[rev-vdW-DF2//r2SCAN+rVV10] H/Al(111) with 4.8 H atoms nm⁻² adsorbed on the originally clean surface, reaction 1/2 H2(g) → H(surface), 0.83 nm² slab cell (remark: r2SCAN+rVV10 missed its lab check; a rebuilt layer, which a real surface needn't reach): average reaction energy from zero to this coverage = 0.15 eV, incremental reaction energy, averaged from 3.6 per nm² up to this coverage = -0.17 eV
[RPBE//r2SCAN+rVV10] initially bare Ir(111), after adsorbing 1.3 H per nm², reaction 1/2 H2(g) → H(surface), 0.76 nm² cell (remark: r2SCAN+rVV10 missed its lab check): average reaction energy from zero to this coverage = -0.36 eV
[(RPA+rSE)@PBEsol//r2SCAN+rVV10] initially clean α-MoO₃(010) surface after adsorption of 7.0 HF molecules per nm², reaction HF(g) → HF(surface, split or whole), 1.29 nm² slab cell (remark: not checked against measurements; a rebuilt layer, which a real surface needn't reach; rSE may overbind here; the slab may be too thin): average reaction energy from zero to this coverage = -0.58 eV
[HSE06//r2SCAN+rVV10] initially bare Si0.5Ge0.5(100), with buckled dimers (p(2×2)), after adsorbing 9.8 F per nm², reaction 1/2 F2(g) → F(surface), 1.23 nm² slab cell (remark: r2SCAN+rVV10 missed its lab check on metals; a rebuilt layer, which a real surface needn't reach; one random arrangement of the alloy): average reaction energy from zero to this coverage = -4.41 eV, incremental reaction energy, averaged from 8.2 per nm² up to this coverage = -4.43 eV
[RPBE//r2SCAN+rVV10] anatase TiO₂(001) with 4.7 terminal OH nm⁻², after Br substitution of 0.8 OH nm⁻², reaction OH(surface) + 1/2 Br2(g) → Br(surface) + 1/2 O2(g) + 1/2 H2(g), 1.28 nm² slab cell (remark: not checked against measurements; a rebuilt layer, which a real surface needn't reach): average reaction energy from zero to this coverage = 1.77 eV
[RPBE//r2SCAN+rVV10] initially clean amorphous HfO₂ with 5.0 O atoms per nm² each replaced by 2 F, reaction O(surface) + 2 HF(g) → 2 F(surface) + H2O(g), 1.20 nm² slab cell (remark: not checked against measurements; a rebuilt layer, which a real surface needn't reach; one patch of a glass that a learned potential made): average reaction energy from zero to this coverage = -1.64 eV, incremental reaction energy, averaged from 2.5 per nm² up to this coverage = -1.31 eV
[rev-vdW-DF2//r2SCAN+rVV10] amorphous InGaZnO₄ with OH (rearranged, 6.9 HCl adsorbed per nm²), reaction HCl(g) → HCl(surface, split or whole), 1.16 nm² slab cell (remark: not checked against measurements; a rebuilt layer, which a real surface needn't reach; one patch of a glass that a learned potential made): average reaction energy from zero to this coverage = -1.32 eV, incremental reaction energy, averaged from 5.2 per nm² up to this coverage = -1.14 eV
[HSE06//r2SCAN+rVV10] Si(110) with top-site H termination (one H per top Si atom) and 0.8 Br per nm² substituted for H, reaction H(surface) + 1/2 Br2(g) → Br(surface) + 1/2 H2(g), 1.25 nm² slab cell (remark: r2SCAN+rVV10 missed its lab check on metals): average reaction energy from zero to this coverage = -1.20 eV
[rev-vdW-DF2//r2SCAN+rVV10] initially bare InP(110), after adsorbing 16.3 F per nm², reaction F(g) → F(surface), 1.47 nm² cell (remark: r2SCAN+rVV10 missed its lab check on metals; a rebuilt layer, which a real surface needn't reach): average reaction energy from zero to this coverage = -4.45 eV
[RPBE//r2SCAN+rVV10] initially bare NiO(100), after replacing 5.8 O per nm² by 2 Cl each, reaction O(surface) + 2 HCl(g) → 2 Cl(surface) + H2O(g), 1.38 nm² slab cell (remark: not checked against measurements; a rebuilt layer, which a real surface needn't reach): average reaction energy from zero to this coverage = -1.12 eV, incremental reaction energy, averaged from 2.9 per nm² up to this coverage = -1.09 eV
[rev-vdW-DF2//r2SCAN+rVV10] S/Ru(0001) with 1.3 S atoms nm⁻² adsorbed on the originally clean surface, reaction S(g) → S(surface), 0.76 nm² slab cell (remark: r2SCAN+rVV10 missed its lab check): average reaction energy from zero to this coverage = -5.95 eV
[HSE06//r2SCAN+rVV10] AlN(101̄0) slab, initially bare, with H surface coverage of 4.3 atoms per square nanometre, reaction H(g) → H(surface), 0.93 nm² slab cell (remark: not checked against measurements): average reaction energy from zero to this coverage = -3.21 eV
[RPBE//r2SCAN+rVV10] initially bare bixbyite In₂O₃(111) surface after replacement of 6.8 O/nm² with Cl (2 Cl per O replaced), reaction O(surface) + 2 HCl(g) → 2 Cl(surface) + H2O(g), 1.78 nm² slab cell (remark: not checked against measurements; a rebuilt layer, which a real surface needn't reach): average reaction energy from zero to this coverage = -1.05 eV, incremental reaction energy, averaged from 5.1 per nm² up to this coverage = -0.88 eV
[r2SCAN+rVV10] initially bare RuAl(110), after adsorbing 12.0 F per nm², reaction F(g) → F(surface), 1.00 nm² cell (remark: this method missed its lab check; a rebuilt layer, which a real surface needn't reach; r2SCAN+rVV10's magnetism here may be an artefact): average reaction energy from zero to this coverage = -5.18 eV
[rev-vdW-DF2//r2SCAN+rVV10] initially bare α-quartz SiO2(0001), closed by siloxane bridges, after replacing 1.4 O per nm² by 2 Cl each, reaction O(surface) + 2 HCl(g) → 2 Cl(surface) + H2O(g), 1.44 nm² cell (remark: not checked against measurements; a rebuilt layer, which a real surface needn't reach): average reaction energy from zero to this coverage = 0.13 eV, incremental reaction energy, averaged from 0.7 per nm² up to this coverage = 0.01 eV
[r2SCAN+rVV10] (101̄0)-oriented β-Si₃N₄ whose initially bare surface has lost 2 N and gained 3 O at each of 0.8 sites per nm², reaction 2 N(surface) + 3/2 O2(g) → 3 O(surface) + N2(g), 1.32 nm² slab cell (remark: not checked against measurements; a rebuilt layer, which a real surface needn't reach): average reaction energy from zero to this coverage = -12.71 eV
[r2SCAN+rVV10] TiN(111), with a full layer of O in the places of the next N, after adsorbing 3.2 Cl per nm², reaction Cl(g) → Cl(surface), 0.93 nm² cell (remark: not checked against measurements; a rebuilt layer, which a real surface needn't reach): average reaction energy from zero to this coverage = -3.48 eV
[RPBE//r2SCAN+rVV10] NiAl(110) slab, initially bare, with Br surface coverage of 17.3 atoms per square nanometre, reaction Br(g) → Br(surface), 0.92 nm² slab cell (remark: r2SCAN+rVV10 missed its lab check; a rebuilt layer, which a real surface needn't reach): average reaction energy from zero to this coverage = -1.94 eV
[rev-vdW-DF2//r2SCAN+rVV10] Br/Cu(100) with 1.0 Br atoms nm⁻² adsorbed on the originally clean surface, reaction HBr(g) → Br(surface) + 1/2 H2(g), 1.01 nm² slab cell (remark: r2SCAN+rVV10 missed its lab check): average reaction energy from zero to this coverage = -1.53 eV
[rev-vdW-DF2//r2SCAN+rVV10] reconstructed hydroxylated hexagonal La₂O₃(0001) (OH-terminated) with 10.0 OH/nm² replaced by F, reaction OH(surface) + HF(g) → F(surface) + H2O(g), 1.20 nm² slab cell (remark: not checked against measurements; a rebuilt layer, which a real surface needn't reach): average reaction energy from zero to this coverage = -0.75 eV, incremental reaction energy, averaged from 7.5 per nm² up to this coverage = -0.64 eV
[RPBE//r2SCAN+rVV10] GaAs(110) slab, initially bare, with Cl surface coverage of 11.8 atoms per square nanometre, reaction HCl(g) → Cl(surface) + 1/2 H2(g), 1.35 nm² slab cell (remark: r2SCAN+rVV10 missed its lab check on metals; a rebuilt layer, which a real surface needn't reach): average reaction energy from zero to this coverage = -0.34 eV
[RPBE//r2SCAN+rVV10] GaN(0001) surface with 3/4 ML OH and 1/4 ML H₂O atop Ga, after substitution of Br for 1.0 OH per nm², reaction OH(surface) + 1/2 Br2(g) → Br(surface) + 1/2 O2(g) + 1/2 H2(g), 1.05 nm² slab cell (remark: not checked against measurements; the polar slab has an unscreened field; the starting surface has a lower form): average reaction energy from zero to this coverage = 1.38 eV
[RPBE//r2SCAN+rVV10] rearranged form of bare C54-TiSi2(001), after adsorbing 0.6 H per nm², reaction 1/2 H2(g) → H(surface), 1.57 nm² slab cell (remark: not checked against measurements): average reaction energy from zero to this coverage = -0.13 eV
[rev-vdW-DF2//r2SCAN+rVV10] initially bare CoSi2(111), ending in a Si-Co-Si trilayer, after adsorbing 16.4 H per nm², reaction H(g) → H(surface), 1.10 nm² slab cell (remark: not checked against measurements): average reaction energy from zero to this coverage = -2.65 eV